Simulation summary

rev-vdW-DF2 predicts that the reaction NH3* → NH2* + H* on Al/Sc-terminated Al3Sc(111) (remark: this method missed its lab check) has a forward activation barrier from the adsorbed reactant of 1.22 eV and a saddle-point energy with respect to the gaseous reactant of 0.19 eV. scalar-relativistic r²SCAN predicts that an isolated pair of neutral Rb and Te atoms (lowest electronic state found, positive if the Te end is positive) has an electric dipole moment μ(r = 2.2 Å) of -6.55 D, an electric dipole moment μ(r = 2.4 Å) of -7.60 D and an electric dipole moment μ(r = 2.6 Å) of -8.48 D. rev-vdW-DF2//r²SCAN+rVV10 gives AlMe3 adsorbed on fluorinated bixbyite In2O3(111), with 3.4 bridging F per nm² (coverage 0.56 per nm², reacted: split into AlC2H6 (on F) and CH3 (on O), 1 Al-C bond opened) (remark: not checked against measurements; electrons probably enter the slab's conduction band, so it's sensitive to the cell and method; counts from the monomer, though the vapour can be largely dimers; other products may be lower) an adsorption energy with surface reaction, referenced to the gas-phase molecule (exothermic negative) of -2.78 eV. HSE06 on r²SCAN geometries gives an extra Zn atom in PSG with P:Si = 1:8 (charge state +1, EF at midgap, averaged over the lowest-energy site of each cell) (remark: not checked against measurements; the glass is a bond-switching model) a solution energy relative to a free Zn atom of 0.19 eV. r²SCAN+rVV10 predicts that the ligand transfer O* + MoF6 → O-MoF5* + F*, which hands F to a top Zn atom (originally bonded to 3 O) on bare (10-10) surface of wurtzite ZnO (1.34 nm^2 surface supercell) (remark: the saddle may be that of another motion) has a zero-point correction to the activation barrier from the adsorbed state of -0.02 eV and a zero-point vibrational energy correction to the TS energy, with separated reactants as the zero of energy of 0.00 eV. r²SCAN+rVV10 predicts that the reaction BH3(g) → BH2* + H* (dissociative adsorption) at two neighbouring atoms of a step's edge (bare Si and bare Si) on bilayer-stepped 4H-SiC(000-1), otherwise H-saturated (periodic surface cell, 2.62 nm²) (remark: not checked against measurements; a structure isn't fully relaxed; its electronic state is in doubt) has an E_rxn (product vs. separated reactants) of -2.57 eV. r²SCAN+SOC gives SrPtIn2 (Cmcm) (r2SCAN structure, axes a < c < b) a G/A (ballistic) across (001) of 0.410 ×10¹⁵ S/m², a G/A (ballistic) across (100) of 0.400 ×10¹⁵ S/m², a G/A (ballistic) across (010) of 0.280 ×10¹⁵ S/m², a G/A (ballistic) across (110) of 0.383 ×10¹⁵ S/m², a G/A (ballistic) across (101) of 0.392 ×10¹⁵ S/m² and a G/A (ballistic) across (011) of 0.387 ×10¹⁵ S/m². HISS predicts that Cl on O's site in amorphous In-Ga oxide (In:Ga = 2:1) (at an O site originally bonded to In at 2.08 Å, In at 2.14 Å, In at 2.15 Å, In at 2.40 Å) (remark: a learned potential made the glass; not checked against measurements; one site in one model) has a reaction energy for filling the oxygen vacancy with ½Cl2 (charge state 0 → +1, Fermi level at the CBM, negative if favorable) of -1.08 eV and a reaction energy for filling the oxygen vacancy with ½Cl2 (charge state +2 → +1, Fermi level at the CBM, negative if favorable) of -1.37 eV. DFT (r2SCAN) predicts that amorphous Zr2Al2O7 with one added Mo atom (charge state +6, averaged over the lowest-energy site in each cell) (remark: this method missed its lab check; a learned potential made the glass) has a distance between Mo and the closest atom of 1.75 Å. HSE06 on r²SCAN geometries gives an O atom (bonded to 2 In and 2 Zn; 3.82 Å from the defect) at interstitial H (charge -1; as H on metal; nearest metals Zn at 1.7 Å, Zn at 1.8 Å, In at 2.8 Å, Zn at 2.9 Å and Zn at 3.1 Å) in a-In-Zn-O (cation ratio In:Zn = 1:1) (remark: such values missed their lab check; a learned potential made the glass; usually not the lowest form at this charge) a ¹⁷O QCC (C_Q) of 2.34 MHz. hybrid DFT (HSE06) gives the O vacancy in ferroelectric orthorhombic hafnia (charge +1, spin 1/2, on the O site with 3 Hf at a mean 2.10 Å, about C1 symmetry, nucleus: Hf with 6 O at 2.10 to 2.20 Å, with the most spin) (remark: hardly checked against measurements for such a metal; the electron may be partly the host's own; the orbital term is left out, and may be large; the isotropic part lacks core polarization) a smallest-magnitude principal value of the ¹⁷⁷Hf hyperfine tensor of 180 MHz, a principal component of A(¹⁷⁷Hf) with the second-largest magnitude of 183 MHz and a largest-magnitude principal value of the ¹⁷⁷Hf hyperfine tensor of 222 MHz. PBEsol on r²SCAN geometries gives dissolved Rh in orthorhombic TiSi2 (titanium disilicide) (Fddd, orthorhombic) (rich conditions defined by equilibrium with the elemental solids or by vacancy formation energies falling to zero, other intermetallic or compound phases disregarded) (remark: the same calculation in r2SCAN missed its lab check; this route is in doubt) a Q (V_Ti mechanism, equilibrium, Ti-rich, from the most stable site) of 8.29 eV, a Ti-rich equilibrium activation enthalpy of diffusion via V_Si, with its most stable site as the zero of energy of 2.14 eV, a Si-rich equilibrium activation enthalpy of diffusion via V_Ti, with its most stable site as the zero of energy of 5.83 eV and a Q (V_Si mechanism, equilibrium, Si-rich, from the most stable site) of 5.71 eV.